Formula & System & Functional & Remark & Static permittivity perpendicular to c (at fixed strain) & Static permittivity along c (at fixed strain) \\
\hline
wurtzite AlN doped with Zn on 6.25% of cation sites and charge-compensated by vacancies on 2.08% of the N sites & σ = 0, single SQS configuration, Al$_{45}$Zn$_{3}$N$_{47}$ & r2SCAN+rVV10 & - & 7.94 & 9.55 \\
ZnO (wurtzite), Li content 16.7% and Sc content 16.7% of cation sites & σ = 0, single SQS configuration, Zn$_{32}$Li$_{8}$Sc$_{8}$O$_{48}$ & PBEsol & not checked against measurements & 9.70 & 14.94 \\
cation-deficient wurtzite Zn$_{0.67}$Mg$_{0.33}$O with 2.08% of cation sites vacant to compensate Ti on 2.08% of cation sites & σ = 0, single SQS configuration, Zn$_{30}$Mg$_{16}$TiO$_{48}$ & PBEsol & not checked against measurements & 8.19 & 9.52 \\
AlN (wurtzite), Mg content 16.7% and Zr content 16.7% of cation sites & σ = 0, single SQS configuration, Al$_{32}$Mg$_{8}$Zr$_{8}$N$_{48}$ & PBEsol & - & 10.05 & 13.75 \\
wurtzite polymorph of AlN with As substituting for 8.33 of every 100 anions & Al$_{48}$N$_{44}$As$_{4}$ supercell, cell shape and volume relaxed to zero stress & r2SCAN+rVV10 & - & 8.61 & 10.78 \\
wurtzite AlN with Ca on 8.33% of the cation sites and Zr on 8.33% of the cation sites & stress-free, one quasi-random Al40Ca4Zr4N48 cell & r2SCAN & - & 9.03 & 11.33 \\
wurtzite AlN containing 16.7 at.% erbium relative to total cations & σ = 0, single SQS configuration, Al$_{40}$Er$_{8}$N$_{48}$ & HSE06 & - & 8.78 & 11.02 \\
w-AlN with 12.5% O on the anion sublattice and 4.17% compensating vacancies on the cation sublattice & Al$_{46}$N$_{42}$O$_{6}$ supercell, cell shape and volume relaxed to zero stress & r2SCAN & - & 7.37 & 9.60 \\
wurtzite GaN with Gd on 8.33% of the cation sites & (0001) film at +1% biaxial strain, one quasi-random Ga44Gd4N48 cell & r2SCAN+rVV10 & not checked against measurements & 10.52 & 11.84 \\
wurtzite Al$_{0.67}$Sc$_{0.33}$N containing 2.08 at.% yttrium relative to total cations & σ = 0, single SQS configuration, Al$_{31}$Sc$_{16}$YN$_{48}$ & r2SCAN & - & 9.63 & 13.09 \\
cation-deficient wurtzite Zn$_{0.67}$Mg$_{0.33}$O with 2.08% of cation sites vacant to compensate Zr on 2.08% of cation sites & σ = 0, single SQS configuration, Zn$_{30}$Mg$_{16}$ZrO$_{48}$ & LDA & not checked against measurements & 7.68 & 10.03 \\
wurtzite Al$_{0.67}$Sc$_{0.33}$N with substitutional Hf (2.08% of cations) and substitutional C (2.08% of anions) & σ = 0, single SQS configuration, Al$_{31}$Sc$_{16}$HfCN$_{47}$ & r2SCAN & - & 9.68 & 13.78 \\
GaN (wurtzite), Ca content 16.7% and Nb content 8.33% of cation sites & σ = 0, single SQS configuration, Ga$_{36}$Ca$_{8}$Nb$_{4}$N$_{48}$ & PBEsol & not checked against measurements & 12.07 & 13.71 \\
Al$_{0.75}$Sc$_{0.25}$N (wurtzite), Ca content 4.17% and Hf content 4.17% of cation sites & σ = 0, single SQS configuration, Al$_{32}$Sc$_{12}$Hf$_{2}$Ca$_{2}$N$_{48}$ & r2SCAN & - & 9.52 & 12.90 \\
Al$_{0.75}$Sc$_{0.25}$N (wurtzite), Mg content 8.33% and Ti content 8.33% of cation sites & σ = 0, single SQS configuration, Al$_{28}$Sc$_{12}$Ti$_{4}$Mg$_{4}$N$_{48}$ & LDA & - & 10.16 & 14.96 \\
wurtzite AlN containing 33.3 at.% indium relative to total cations & σ = 0, single SQS configuration, Al$_{32}$In$_{16}$N$_{48}$ & LDA & - & 9.40 & 10.75 \\
wurtzite AlN with La on 33.3% of the cation sites & (0001) film at +3% biaxial strain, one quasi-random Al32La16N48 cell & LDA & not checked against measurements & 17.30 & 19.39 \\
AlN (wurtzite), Ga content 12.5% and La content 12.5% of cation sites & σ = 0, single SQS configuration, Al$_{36}$Ga$_{6}$La$_{6}$N$_{48}$ & HSE06 & - & 10.50 & 12.42 \\
wurtzite AlN with B on 6.25% of the cation sites & stress-free, one quasi-random Al45B3N48 cell & HSE06 & - & 8.00 & 9.38 \\
wurtzite AlN containing 16.7 at.% lutetium relative to total cations & (0001) film, biaxial strain ε = +1%, one quasi-random cation arrangement in an Al$_{40}$Lu$_{8}$N$_{48}$ cell & r2SCAN & not checked against measurements & 8.77 & 11.10 \\
wurtzite Ga$_{0.75}$Sc$_{0.25}$N containing 33.3 at.% aluminum relative to total cations & σ = 0, single SQS configuration, Ga$_{20}$Al$_{16}$Sc$_{12}$N$_{48}$ & r2SCAN+rVV10 & not checked against measurements & 9.78 & 12.33 \\
wurtzite AlN with Sr on 8.33% of the cation sites and Sn on 8.33% of the cation sites & stress-free, one quasi-random Al40Sr4Sn4N48 cell & r2SCAN+rVV10 & - & 8.90 & 11.02 \\
wurtzite ZnO with Ca on 25% of the cation sites & stress-free, one quasi-random Zn36Ca12O48 cell & LDA & not checked against measurements & 8.59 & 10.50 \\
wurtzite Al$_{0.75}$Sc$_{0.25}$N doped with Be on 6.25% of cation sites and charge-compensated by vacancies on 2.08% of the N sites & σ = 0, single SQS configuration, Al$_{33}$Sc$_{12}$Be$_{3}$N$_{47}$ & LDA & - & 9.66 & 12.35 \\